First-principles data

splitting of surface-bound SiHN(CH$_{3}$)$_{2}$ into surface-bound SiN(CH$_{3}$)$_{2}$ and one hydrogen adatom on the molybdenum/silicon-terminated (110) face of tetragonal MoSi$_{2}$ by harmonic transition-state theory on RPBE//rev-vdW-DF2 -> log10 of the forward rate constant in s⁻¹ at 200 °C 12.2, log10 of the forward rate constant in s⁻¹ at 300 °C 12.5, log10 of the forward rate constant in s⁻¹ at 400 °C 12.8, log10 k$_{b}$ (s⁻¹ per site, unit coverages) at 300 °C 13.1
AlH$_{2}$ adsorbed on Al/Cu-terminated θ-CuAl$_{2}$(101) by rev-vdW-DF2 (remark: this method missed its lab check) -> formation energy with respect to solid Al and gas-phase H$_{2}$ -0.05 eV
diffusion of the pair of substitutional S and a vacancy on Al sites along the Σ3 (112)[1-10] symmetric tilt grain boundary in L12 Al3Sc by DFT (PBEsol) (remark: not checked against measurements) -> energy of the defect at the boundary minus that of the same defect in bulk Al$_{3}$Sc -1.69 eV
monoclinic HfO2(001) on amorphous SiO2, Y on Hf's site (charge +1; 1.0 Å into the monoclinic HfO2 from the interface; nearest its centre are Y at 0.0 Å, O at 2.1 Å and O at 2.2 Å) in a stack by PBEsol on HSE06 geometries (remark: atoms' shifts narrowly missed their lab check; one small model of the interface) -> initial-state O 1s binding energy shift due to the defect, for a single atom 2.7 Å from the defect centre 0.21 eV, initial-state Si 2p binding energy shift due to the defect, for a single atom 2.9 Å from the defect centre 0.22 eV, initial-state O 1s binding energy shift due to the defect, for a single atom 3.1 Å from the defect centre 3.11 eV, initial-state O 1s binding energy shift due to the defect, for a single atom 3.3 Å from the defect centre 0.53 eV, initial-state Si 2p binding energy shift due to the defect, for a single atom 3.4 Å from the defect centre -0.15 eV, initial-state O 1s binding energy shift due to the defect, for a single atom 3.6 Å from the defect centre 0.68 eV
wurtzite AlN with Y on 16.7% of the cation sites, with the dopants confined to every second basal plane, stress-free, Al40Y8N48 cell, uniform polarization reversal through the layered hexagonal structure by DFT (LDA) -> switched charge density along c divided by two (P$_{s}$) 122.1 μC/cm2
a 2-atom Sn cluster on Si(100)-(2×1), with one H on each dimer atom, lowest form found, unreacted with the surface by r2SCAN+rVV10 (remark: this method missed its lab check; rests on an intact structure that is metastable against reacting with the surface; the flat form isn't level) -> E$_{b}$/n relative to isolated gas-phase atoms (positive = bound) 1.92 eV
(10-10) surface of GaN with one NH$_{2}$ group bonded to each outermost gallium and one hydrogen atom to each outermost nitrogen, band of the umbrella of CH3 bonded to Si (3 modes per cell) at the reacting site after the step N-H* + SiMe3(NMe2) → N-SiMe3* + HNMe2, computational cell 1.0 nm² in area by r2SCAN+rVV10 (remark: the product may have lower forms) -> intensity-weighted centroid of the harmonic frequencies 1261 cm^-1, harmonic wavenumber with deuterium substituted for hydrogen 1002 cm^-1
amorphous In-Zn mixed oxide with a molar In-to-Zn ratio of 5:1, In atom (bonded to 5 O at 2.09 to 2.25 Å), pristine, quenched model 6 by DFT (r2SCAN) (remark: such values missed their lab check, which had only other elements; a learned potential made the glass) -> ¹¹⁵In NQCC (C_Q) 249 MHz, EFG tensor asymmetry 0.34
the gas-phase protolysis WCl2F3 + HF → WClF4 + HCl by r2SCAN-D4//ωB97X-D3(BJ) (remark: the same calculation in ωB97M-V missed its lab check on activation energies; the saddle lies below the separated products; strong spin-orbit coupling is left out) -> activation enthalpy at 298 K relative to the separated reactants on the doublet surface -35.6 kJ mol⁻¹
single Co adatom on 1.5% biaxially tensile-strained Mo(110) by transition-state theory on PBEsol with r2SCAN+rVV10's prefactor (remark: not checked against measurements; functionals disagree on its spin) -> hopping rate per path in the easiest direction at 25 °C 3600 s⁻¹, hopping rate per path in the easiest direction at 100 °C 210000 s⁻¹, hopping rate per path in the easiest direction at 250 °C 2.3e+07 s⁻¹, hopping rate per path in the easiest direction at 400 °C 3.1e+08 s⁻¹
β-N$_{4}$Si$_{3}$, Os$_{\mathrm{Si}}$, charge -1, spin 1/2, about Cs symmetry, nucleus: Si with 4 N at 1.66 to 1.75 Å, 3.09 Å from the atom with the most spin, mean of 2 alike by r2SCAN on HSE06 geometries -> spin density integrated over the atom's Voronoi cell 0.016 electrons
bare Ir(111), band of the antisymmetric Si-F stretch of F bonded to Si (the lower in wavenumber of 2 such; one mode per cell) at the reacting site before the step F* + SiF3* → SiF4 (earlier: SiF4 dissociates at its bond to F), 1.0 nm² cell by DFT (PBEsol) -> avg. bond length (stretching bonds) 1.602 Å
N absorbed interstitially just beneath the RuAl(110) surface with Al/Ru termination, 1.3 N atoms/nm², lowest-energy site 2.15–4.3 Å below the surface by r2SCAN+rVV10 on rescaled rev-vdW-DF2 geometries (remark: the same calculation in rev-vdW-DF2 missed its lab check on pure metals; the slab may have a lower magnetic state) -> E$_{abs}$ = E(host + N) − E(host) − [E(NH$_{3}$, gas) − 3/2 E(H$_{2}$, gas)] 1.28 eV, relative energy vs. surface N 1.29 eV
interstitial hydrogen close to the interface of a-HfO$_{2}$ on 1L WS$_{2}$, 0.4 Å inside 1L WS$_{2}$ from interface #2, 1 O neighbours at charge +1, 1 Hf neighbours at charge -1 by HSE06+D3(BJ) (remark: one site in one model; a metastable level; this method missed its lab check) -> trap energy above the valence band of 1L WS$_{2}$, 0/-1 transition 1.25 eV, depth of the (0/-1) trap level below the conduction band edge of monolayer WS$_{2}$ 0.82 eV, E$_{t}$ − E$_{v}$ (0/-1), a-HfO$_{2}$ 2.59 eV, E$_{CBM}$(a-HfO$_{2}$) − ε(0/-1) 2.96 eV
MgSe$_{4}$Zn$_{3}$ (space group P-43m), Li$_{\mathrm{Mg}}$, ordered alloy, chemical potentials referenced to the elemental phases by hybrid DFT (HSE06) (remark: a lower state may be missing; not checked against measurements) -> defect formation energy E^f for a mid-gap Fermi level 0.83 eV, lowest-formation-energy charge state at midgap -1 e, ΔE$_{f}$(q = -1) with the Fermi energy at the VBM 2.15 eV
the gas-phase dissociation Nb(NtBu)F → NbF + NtBu by CCSD(T)//ωB97X-D3(BJ) (remark: not checked against measurements; some of this molecule's thresholds have a large triples correction) -> dissociation energy at 0 K 5.65 eV